According to LC-ωPBE-D3(BJ)/SMD//B3LYP-D4 with no outer waters, the aqueous conversion of [Cr(C2H7NO)(H2O)5]³⁺ (octahedral, quartet, ligand bound by 1 alcohol O, protonated at amine N) to [Cr(C2H7NO)(H2O)4]³⁺ (octahedral, quartet, ligand bound by 1 alcohol OH and 1 amine N, protonated at coordinated alcohol O) (balanced by liquid water; ligand, in any protonation state: ethanolamine) (remark: not checked against measurements) has a ΔG° at 25 °C of -3.2 kJ/mol.
At the r2SCAN level, Ti-site Sn in Ti5Si3 (P6_3/mcm) (the lowest of the inequivalent sites) (remark: not checked against measurements) shows a dissolution energy of Sn with elemental bulk Sn and Ti as reference states of 2.18 eV.
According to scalar-relativistic PBE0, a free pair of neutral tellurium and lutetium atoms (lowest electronic state found, spin-unrestricted) (remark: unlike r2SCAN's) has a number of spin-up minus spin-down electrons with the atoms 1 Å apart of 1.
At the RPBE level, W at the Σ5 (001) twist grain boundary in bcc Mo (one solute atom per 0.99 nm²) (remark: the same calculation in r2SCAN missed its lab check) shows a ΔE_seg for the most stable segregation site, bulk Mo substitutional reference (negative = attractive) of 0.03 eV.
According to PBEsol, an adsorbed Ru monomer at a type-B step (triangular microfacet) on Rh(111) (remark: the adatom is metastable, as it's lower once it enters or rearranges the surface; functionals disagree on its spin) has a step attachment energy at the ascending step edge, relative to the terrace (negative if bound to the step) of -1.095 eV.
At the r²SCAN with semicore states level, an In atom (bonded to 5 O at 2.10 to 2.14 Å) in amorphous In-Ga-Zn oxide (In:Ga:Zn = 5:1:3) (defect-free, quenched sample 3) (remark: such values missed their lab check, which had only other elements; a learned potential made the glass) shows a ¹¹⁵In C_Q of 189 MHz.
According to rev-vdW-DF2, atomic P on the ferromagnetic Co(0001) surface (2.1 P atoms/nm², most stable site) has a frequency ν of the softest of the three localized P modes with the host held fixed of 187 cm-1, an intermediate frequency among the three frozen-host vibrational modes of the phosphorus atom of 193 cm-1 and a P vib. freq. (fixed host, max. of 3 modes) of 345 cm-1.
At the r2SCAN level, an O atom (bonded to 2 Ga and 1 Zn; 3.71 Å from the defect) at interstitial H (charge +1; as a hydroxyl; nearest metals Ga at 2.5 Å, Zn at 2.5 Å, Zn at 2.9 Å, In at 3.1 Å and In at 3.4 Å) in low-density a-InGaZnO4 (ρ = 5.24 g/cm³) (remark: such values missed their lab check; a learned potential made the glass) shows a ¹⁷O quadrupolar coupling constant C_Q of 3.73 MHz and an asymmetry η_Q of the quadrupole coupling tensor of 0.55.
At the r²SCAN+rVV10 level, one Si atom on free-standing graphene with a divacancy (remark: r2SCAN+rVV10 missed the one such barrier measured; a trap on the path costs more to leave; only between two bound sites, not for getting free) shows a penetration barrier through the sheet from the landing site of 0.32 eV.
According to PBE0-D3(BJ)//ωB97X-D3(BJ), the TaF5⁻ + TaF5 product channel of electron attachment to [TaF5]2 in the gas phase (remark: not checked against measurements) has a thermochemical threshold E_th(0 K) of -0.13 eV.
At the r²SCAN+rVV10//rev-vdW-DF2 level, the reaction Al(N(CH3)2)F* → Al(N(CH3)2)* + F* on Al/Rh-terminated RhAl(110) (remark: this method puts whole depositions too far uphill) shows a reaction energy for separately adsorbed reactants and products of 1.05 eV.
At the transition-state theory on ωB97M-V//r²SCAN+rVV10 level, tetrakis(dimethylamido)hafnium adsorbed on a full inhibitor layer of butylphosphonic acid (bound by BuPO3H2 + OH* → PC4H10O3* + H2O; 3.4 per nm²) on amorphous SiO2 film surface with an areal OH density of 4.1/nm² (1.45 nm² cell) (remark: not checked against measurements; one patch of a glass that a learned potential made; the slab has a lower form; with estimated vibrations) shows a log10 of the molecular desorption rate constant in s⁻¹ at 150 °C of 11.1 and a log10 of the molecular desorption rate constant in s⁻¹ at 250 °C of 12.6.
At the LAK on r²SCAN geometries level, a Zn atom (bonded to 4 O and 1 H; to 4 O without the defect; 2.09 Å from the defect) at interstitial H (charge -1; as H on metal; nearest metals Ga at 1.6 Å, Zn at 2.1 Å, Zn at 3.0 Å, In at 3.2 Å and Zn at 3.3 Å) in amorphous multicomponent oxide with In, Ga and Zn cations in a mole ratio of 1:1:2 (remark: such values missed their lab check; a learned potential made the glass; usually not the lowest form at this charge; includes a lasting rearrangement of the glass) shows a ⁶⁷Zn NQCC (C_Q) of -23.7 MHz.
According to ωB97M(2)//PBE0-D3(BJ), the gas-phase reaction MoOI2 → MoI2 + O (remark: not checked against measurements) has a reaction enthalpy Δ_rH at T = 298 K of 670.6 kJ/mol.
According to scalar-relativistic Hartree-Fock, a free pair of neutral titanium and selenium atoms (lowest electronic state found, head-on collision, by centre-of-mass energy) (remark: not checked against measurements) has a distance of closest approach r_0 at E = 1 eV of 1.868 Å, a distance of closest approach r_0 at E = 3 eV of 1.776 Å, a distance of closest approach r_0 at E = 10 eV of 1.583 Å, a distance of closest approach r_0 at E = 30 eV of 1.335 Å, a distance of closest approach r_0 at E = 100 eV of 1.041 Å and a distance of closest approach r_0 at E = 300 eV of 0.788 Å.
According to r²SCAN+rVV10//rev-vdW-DF2, NH2 adsorbed on the N/Ti-terminated TiN(100) surface (remark: the same calculation in rev-vdW-DF2 missed its lab check) has an energy of formation from NH3(g) and H2(g) of -0.47 eV.
According to HSE06, the H interstitial neighboring a vacant As site in cubic GaAs (in its lowest form at each charge) (remark: it may have changed its form) has an E_f(ε) − E_f(0) for charge state q = 0, biaxial strain ε = -2% in the (001) plane, most favorable orientation of -473 meV.
According to optB88-vdW//r²SCAN+rVV10, the reaction C6H6N* + H2O → aniline + OH* at a full inhibitor layer of aniline (bound by aniline + OH* → C6H6N* + H2O; 2.7 per nm²) on amorphous MoO3 with 4.1 OH per nm² (a model of molybdenum's native oxide) (1.46 nm² cell) (remark: r2SCAN+rVV10 missed its lab check on layers' densities and losses; from a constrained structure, not a true saddle; one patch of a glass that a learned potential made) has an E_a from the adsorbed state of 0.69 eV and a TS energy relative to separated reactants of 0.16 eV.
According to r²SCAN on r²SCAN+rVV10 geometries, the adsorbed product of the step O-H* + Si(OEt)4 → O-Si(OEt)3* + EtOH on hydroxylated monoclinic HfO2(-111) surface (2.3 terminal OH/nm², 2.3 bridging OH/nm²) (coverage 0.76 per nm²) (remark: the product may have lower forms) has a change in the vacuum energy level from the adsorbate-free to the adsorbate-covered surface of -0.39 eV.
At the HSE06 ΔSCF on r²SCAN+rVV10 geometries level, a surface Si atom (bonded to H and 2 Si, and to Al of the adsorbate; 0.2 Å above the adsorbate-free surface's top heavy atom) beside reacted AlMe2(OiPr) (inserted into a surface Si-Si bond) on H-covered Si(100)-p(2×1) with all dimers doubly occupied (one H per dimer Si) (coverage 0.85 per nm²) (remark: its lab check passed, but had no case like this; other products may be lower) shows a BE(Si 2p3/2) relative to E_vac of the surface prior to adsorption (single-line experimental calibration) of 103.56 eV and a Si 2p3/2 core-level shift with respect to the substrate line of -0.35 eV.
According to harmonic transition-state theory on r²SCAN+rVV10//rev-vdW-DF2, Ta(CH3)2Cl2* → Ta(CH3)2Cl* + Cl* on the Al-terminated Al3Ta(110) surface (remark: the same calculation in rev-vdW-DF2 missed its lab check on barriers) has a decadic logarithm of the forward rate coefficient in s⁻¹ at 200 °C of 6.8, a decadic logarithm of the forward rate coefficient in s⁻¹ at 300 °C of 7.9, a decadic logarithm of the forward rate coefficient in s⁻¹ at 400 °C of 8.6 and a log10 of the site-normalized backward rate constant in s⁻¹ at unit coverages, 300 °C of 9.8.
According to HSE06-D3(BJ)//r²SCAN+rVV10, the reaction [C2H2N3]* + HfCl4 → Cl* + [C2H2N3]HfCl3 at a full inhibitor layer of 1,2,4-triazole (bound by triazole + NH2* → C2H2N3* + NH3; 3.4 per nm²), less one molecule per cell, on amorphous Si3N4 with 4.3 NH2 and 4.3 NH per nm² (1.16 nm² cell) (remark: not checked against measurements; from a constrained structure, not a true saddle; its edge-sharing tetrahedra may be unusually reactive; one patch of a glass that a learned potential made; the slab has a lower form) has a TS energy relative to separated reactants of 0.05 eV and an E_a from the adsorbed state of 2.12 eV.
At the PBE0-D3(BJ)//ωB97X-D3(BJ) level, the OH⁺ + HCO + 2e⁻ fragmentation channel of gas-phase HCOOH under electron impact (parent molecule: formic acid) shows a thermochemical threshold E_th(0 K) of 17.58 eV.
At the RPBE on r²SCAN geometries level, the coherent twin boundary on (10-12) in Ru (P6_3/mmc) (remark: not checked against measurements) shows a planar fault energy of 887 mJ/m².